Relaxed structures from a DFT study of these cases:
- the reaction Zr* + CO(g) → Zr(CO)* at a top Zr atom (originally bonded to 6 F) on amorphous ZrF4
- the reaction Zr(CO)* + 4 F* → Zr vacancy + ZrF4(CO)(g) at a top Zr atom (originally bonded to 6 F) on amorphous ZrF4
- the reaction Zr* + 4 F* → Zr vacancy + ZrF4(g) at a top Zr atom (originally bonded to 6 F) on amorphous ZrF4
- the reaction Zr* + 4 F* + CO(g) → Zr vacancy + ZrF4(CO)(g) at a top Zr atom (originally bonded to 6 F) on amorphous ZrF4
- a top Zr atom (originally bonded to 6 F) carrying 1 CO on amorphous ZrF4

They can include metastable forms and reference structures, such as a clean host or a free molecule. Learned potentials proposed many of the starting structures, and made any amorphous part.

A slab (CF84OZr21), relaxed in r2SCAN+rVV10 with the first 29 atoms held:
107
Lattice="11.8 0 0 0 11.8 0 0 0 32.5" pbc="T T F"
F 5.17 3.667 6
F 0.532 4.225 6.299
F 5.885 0.834 6.603
F 3.021 1.759 6.646
F 0.841 9.251 6.901
F 9.832 0.775 7.142
Zr 4.769 2.257 7.186
F 8.232 7.753 7.41
F 10.081 3.403 7.685
F 5.358 6.38 7.696
F 0.776 6.566 7.722
Zr 11.765 4.638 8.037
F 10.121 5.927 7.964
F 6.467 2.883 8.49
F 3.026 7.664 8.563
Zr 1.106 8.451 8.568
F 0.235 2.608 8.72
F 3.941 3.478 8.74
F 10.767 8.273 8.673
F 2.725 10.107 8.707
Zr 10.246 1.605 8.767
F 4.37 0.72 8.857
F 1.751 4.505 8.991
F 11.655 0.06 9.06
Zr 8.93 7.241 9.077
F 4.989 9.115 9.229
Zr 4.928 7.051 9.395
F 8.822 0.213 9.552
F 8.221 5.291 9.582
F 6.933 7.457 9.736
F 8.897 2.818 9.783
F 8.555 9.285 9.782
Zr 4.128 10.893 9.965
F 11.141 4.892 10.102
F 5.766 5.199 10.093
F 3.42 5.909 10.118
F 0.644 9.708 10.08
F 6.311 10.947 10.057
F 0.783 7.119 10.248
Zr 7.02 3.529 10.329
Zr 3.119 3.914 10.607
F 2.258 11.649 10.563
F 2.146 2.296 10.674
F 10.88 1.411 10.859
F 5.01 3.029 10.913
F 9.987 7.075 10.887
F 7.041 1.685 11.031
Zr 8.119 10.829 11.077
Zr 0.3 11.558 11.11
F 10.28 10.605 11.163
F 3.549 9.515 11.382
F 1.434 4.787 11.482
F 4.959 7.464 11.494
F 4.489 0.239 11.633
Zr 11.643 6.093 11.787
F 7.71 4.163 12.1
F 2.421 7.272 12.27
F 8.887 0.412 12.353
F 3.912 4.685 12.386
F 8.299 9.255 12.361
F 0.763 10.171 12.511
F 6.595 11.043 12.519
F 0.839 0.955 12.645
F 10.079 5.068 12.584
F 11.597 7.863 12.809
F 8.137 6.729 13.055
Zr 3.887 8.214 13.128
F 2.333 3.09 13.451
F 0.559 5.542 13.611
F 5.996 8.305 13.63
F 4.398 10.179 13.642
Zr 5.245 0.359 13.709
F 4.999 2.433 13.692
F 3.209 0.636 13.925
F 9.081 2.775 13.89
F 10.558 10.902 13.937
F 6.207 4.761 13.955
F 7.137 1.139 14.145
Zr 8.294 4.843 14.092
F 4.159 6.536 14.187
F 2.243 8.823 14.286
Zr 7.911 8.431 14.391
Zr 9.195 0.707 14.458
Zr 4.06 4.201 14.478
Zr 0.163 9.383 14.467
F 11.13 1.399 14.629
F 9.934 8.505 14.593
F 8.205 10.612 14.559
Zr 1.501 1.544 14.716
F 1.188 11.208 14.748
F 10.188 5.378 15.075
F 0.546 3.405 15.283
F 2.379 5.183 15.304
F 7.959 6.578 15.348
F 0.374 7.404 15.351
F 5.274 11.743 15.531
F 3.201 2.645 15.579
Zr 0.35 5.378 15.718
F 7.991 4.032 15.774
F 7.083 8.86 16.024
F 4.883 4.55 16.123
F 8.99 0.866 16.309
F 11.57 9.749 16.266
F 1.326 1.225 16.562
C 10.669 3.969 17.373
F 0.847 5.83 17.483
O 10.104 3.349 18.112

A slab (CF84OZr21), relaxed in r2SCAN+rVV10 with the first 29 atoms held:
107
Lattice="11.8 0 0 0 11.8 0 0 0 32.5" pbc="T T F"
F 5.17 3.667 6
F 0.532 4.225 6.299
F 5.885 0.834 6.603
F 3.021 1.759 6.646
F 0.841 9.251 6.901
F 9.832 0.775 7.142
Zr 4.769 2.257 7.186
F 8.232 7.753 7.41
F 10.081 3.403 7.685
F 5.358 6.38 7.696
F 0.776 6.566 7.722
Zr 11.765 4.638 8.037
F 10.121 5.927 7.964
F 6.467 2.883 8.49
F 3.026 7.664 8.563
Zr 1.106 8.451 8.568
F 0.235 2.608 8.72
F 3.941 3.478 8.74
F 10.767 8.273 8.673
F 2.725 10.107 8.707
Zr 10.246 1.605 8.767
F 4.37 0.72 8.857
F 1.751 4.505 8.991
F 11.655 0.06 9.06
Zr 8.93 7.241 9.077
F 4.989 9.115 9.229
Zr 4.928 7.051 9.395
F 8.822 0.213 9.552
F 8.221 5.291 9.582
F 6.934 7.457 9.73
F 8.895 2.818 9.779
F 8.557 9.287 9.772
Zr 4.129 10.893 9.965
F 11.127 4.887 10.107
F 5.767 5.199 10.095
F 3.422 5.911 10.124
F 0.644 9.71 10.077
F 6.312 10.945 10.052
F 0.782 7.117 10.25
Zr 7.017 3.523 10.328
Zr 3.118 3.914 10.609
F 2.259 11.653 10.562
F 2.139 2.299 10.682
F 10.877 1.415 10.857
F 5.009 3.028 10.915
F 9.987 7.089 10.894
F 7.04 1.677 11.022
Zr 8.119 10.824 11.076
Zr 0.302 11.565 11.11
F 10.284 10.606 11.161
F 3.546 9.504 11.367
F 1.429 4.79 11.478
F 4.99 7.471 11.495
F 4.488 0.238 11.632
Zr 11.635 6.088 11.783
F 7.718 4.118 12.107
F 2.443 7.26 12.278
F 8.309 9.227 12.34
F 8.888 0.388 12.369
F 3.897 4.682 12.386
F 0.776 10.172 12.501
F 6.597 11.037 12.512
F 10.035 5.133 12.612
F 0.821 0.95 12.659
F 11.645 7.857 12.813
F 8.006 6.68 13.054
Zr 3.91 8.214 13.121
F 2.319 3.091 13.465
F 0.502 5.5 13.603
F 4.396 10.188 13.615
Zr 5.237 0.353 13.713
F 5.005 2.426 13.696
F 6.007 8.338 13.669
F 3.199 0.643 13.936
F 9.069 2.715 13.888
F 6.179 4.76 13.929
F 10.561 10.863 13.945
Zr 8.282 4.763 14.103
F 7.138 1.09 14.174
F 4.186 6.551 14.187
F 2.276 8.849 14.27
Zr 7.95 8.376 14.363
Zr 9.197 0.659 14.479
Zr 4.061 4.21 14.484
Zr 0.202 9.378 14.454
F 8.208 10.535 14.548
F 9.986 8.441 14.573
F 11.125 1.362 14.672
Zr 1.496 1.559 14.74
F 1.178 11.19 14.755
F 10.222 4.945 15.143
F 0.545 3.385 15.339
F 2.369 5.218 15.252
F 8.222 6.51 15.341
F 0.532 7.384 15.353
F 5.253 11.712 15.53
F 3.218 2.668 15.586
F 7.819 3.942 15.733
Zr 0.341 5.377 15.724
F 7.186 8.709 16.047
F 4.868 4.611 16.125
F 8.969 0.74 16.328
F 11.582 9.667 16.269
F 1.418 1.166 16.57
C 10.459 6.702 17.251
F 0.836 5.094 17.522
O 9.806 7.268 17.96

A slab (CF84OZr21), relaxed in r2SCAN+rVV10 with the first 29 atoms held:
107
Lattice="11.8 0 0 0 11.8 0 0 0 32.5" pbc="T T F"
F 5.17 3.667 6
F 0.532 4.225 6.299
F 5.885 0.834 6.603
F 3.021 1.759 6.646
F 0.841 9.251 6.901
F 9.832 0.775 7.142
Zr 4.769 2.257 7.186
F 8.232 7.753 7.41
F 10.081 3.403 7.685
F 5.358 6.38 7.696
F 0.776 6.566 7.722
Zr 11.765 4.638 8.037
F 10.121 5.927 7.964
F 6.467 2.883 8.49
F 3.026 7.664 8.563
Zr 1.106 8.451 8.568
F 0.235 2.608 8.72
F 3.941 3.478 8.74
F 10.767 8.273 8.673
F 2.725 10.107 8.707
Zr 10.246 1.605 8.767
F 4.37 0.72 8.857
F 1.751 4.505 8.991
F 11.655 0.06 9.06
Zr 8.93 7.241 9.077
F 4.989 9.115 9.229
Zr 4.928 7.051 9.395
F 8.822 0.213 9.552
F 8.221 5.291 9.582
F 6.934 7.456 9.731
F 8.896 2.819 9.784
F 8.557 9.285 9.772
Zr 4.131 10.894 9.965
F 11.131 4.888 10.099
F 5.765 5.198 10.094
F 3.419 5.913 10.121
F 0.647 9.708 10.08
F 6.312 10.945 10.057
F 0.783 7.116 10.248
Zr 7.019 3.526 10.331
Zr 3.115 3.918 10.605
F 2.26 11.654 10.561
F 2.14 2.302 10.685
F 10.88 1.412 10.858
F 5.005 3.033 10.918
F 9.984 7.09 10.891
F 7.037 1.681 11.026
Zr 8.122 10.82 11.078
Zr 0.303 11.56 11.109
F 10.286 10.601 11.159
F 3.554 9.516 11.379
F 1.428 4.794 11.485
F 4.979 7.469 11.49
F 4.491 0.241 11.635
Zr 11.627 6.088 11.78
F 7.693 4.126 12.121
F 2.447 7.269 12.286
F 8.315 9.234 12.349
F 8.891 0.391 12.363
F 3.895 4.692 12.383
F 0.781 10.176 12.509
F 6.6 11.037 12.516
F 0.833 0.958 12.65
F 10.04 5.095 12.568
F 11.633 7.859 12.8
F 8.051 6.685 13.053
Zr 3.915 8.224 13.123
F 2.318 3.1 13.474
F 0.48 5.511 13.611
F 6.019 8.341 13.627
F 4.402 10.196 13.638
Zr 5.249 0.358 13.713
F 5.006 2.435 13.705
F 3.211 0.659 13.938
F 9.092 2.723 13.886
F 10.568 10.87 13.94
F 6.167 4.763 13.953
Zr 8.302 4.781 14.11
F 7.145 1.104 14.162
F 4.208 6.558 14.184
F 2.279 8.849 14.28
Zr 7.947 8.379 14.378
Zr 9.203 0.665 14.474
Zr 4.086 4.224 14.471
Zr 0.197 9.37 14.461
F 9.979 8.461 14.573
F 8.217 10.554 14.559
F 11.139 1.357 14.66
Zr 1.496 1.55 14.722
F 1.193 11.21 14.752
F 10.221 5.065 15.098
F 2.387 5.262 15.235
F 0.506 3.377 15.329
F 8.131 6.519 15.348
F 0.496 7.382 15.338
F 5.259 11.748 15.537
F 3.205 2.704 15.597
F 7.837 3.933 15.723
Zr 0.36 5.366 15.722
F 7.109 8.752 16.018
F 4.818 4.645 16.151
F 8.98 0.774 16.322
F 11.606 9.708 16.265
F 1.405 1.221 16.574
F 11.409 5.864 17.387
C 1.722 4.24 17.675
O 2.248 3.786 18.551

A slab (CF84OZr21), relaxed in r2SCAN+rVV10 with the first 29 atoms held:
107
Lattice="11.8 0 0 0 11.8 0 0 0 32.5" pbc="T T F"
F 5.17 3.667 6
F 0.532 4.225 6.299
F 5.885 0.834 6.603
F 3.021 1.759 6.646
F 0.841 9.251 6.901
F 9.832 0.775 7.142
Zr 4.769 2.257 7.186
F 8.232 7.753 7.41
F 10.081 3.403 7.685
F 5.358 6.38 7.696
F 0.776 6.566 7.722
Zr 11.765 4.638 8.037
F 10.121 5.927 7.964
F 6.467 2.883 8.49
F 3.026 7.664 8.563
Zr 1.106 8.451 8.568
F 0.235 2.608 8.72
F 3.941 3.478 8.74
F 10.767 8.273 8.673
F 2.725 10.107 8.707
Zr 10.246 1.605 8.767
F 4.37 0.72 8.857
F 1.751 4.505 8.991
F 11.655 0.06 9.06
Zr 8.93 7.241 9.077
F 4.989 9.115 9.229
Zr 4.928 7.051 9.395
F 8.822 0.213 9.552
F 8.221 5.291 9.582
F 6.933 7.458 9.737
F 8.897 2.819 9.784
F 8.557 9.287 9.773
Zr 4.13 10.894 9.964
F 11.136 4.89 10.101
F 5.768 5.2 10.095
F 3.42 5.908 10.115
F 0.644 9.71 10.077
F 6.311 10.947 10.055
F 0.782 7.118 10.248
Zr 7.02 3.528 10.332
Zr 3.117 3.914 10.607
F 2.259 11.651 10.562
F 2.143 2.296 10.677
F 10.878 1.412 10.858
F 5.007 3.034 10.917
F 9.989 7.086 10.889
F 7.037 1.681 11.025
Zr 8.119 10.824 11.076
Zr 0.301 11.561 11.109
F 10.283 10.605 11.163
F 3.55 9.515 11.38
F 1.432 4.787 11.48
F 4.954 7.459 11.494
F 4.491 0.233 11.634
Zr 11.638 6.088 11.783
F 7.706 4.137 12.115
F 2.417 7.27 12.271
F 8.303 9.238 12.344
F 8.88 0.396 12.363
F 3.897 4.693 12.387
F 0.772 10.163 12.502
F 6.588 11.025 12.519
F 0.829 0.952 12.65
F 10.054 5.088 12.567
F 11.614 7.853 12.819
F 8.074 6.705 13.049
Zr 3.885 8.215 13.123
F 2.333 3.084 13.463
F 0.516 5.504 13.606
F 5.995 8.327 13.61
Zr 5.246 0.346 13.712
F 5.025 2.42 13.663
F 4.371 10.176 13.658
F 3.211 0.642 13.918
F 9.098 2.745 13.887
F 6.177 4.768 13.939
F 10.561 10.901 13.931
Zr 8.314 4.814 14.104
F 7.142 1.114 14.158
F 4.159 6.562 14.2
F 2.226 8.79 14.307
Zr 7.914 8.408 14.374
Zr 9.201 0.696 14.472
Zr 4.109 4.186 14.466
Zr 0.16 9.39 14.452
F 9.942 8.512 14.574
F 8.206 10.575 14.55
F 11.145 1.381 14.67
Zr 1.509 1.549 14.728
F 1.188 11.198 14.731
F 10.225 5.18 15.081
F 2.396 5.154 15.267
F 8.082 6.555 15.348
F 0.569 3.386 15.36
F 0.322 7.386 15.378
F 5.262 11.747 15.539
F 3.266 2.649 15.57
F 7.864 3.967 15.72
Zr 0.382 5.375 15.729
F 7.057 8.796 16.002
F 4.85 4.635 16.133
F 8.974 0.775 16.319
F 11.616 9.724 16.272
F 1.457 1.166 16.563
F 11.503 5.034 17.458
C 1.924 6.596 17.492
O 2.547 7.13 18.253
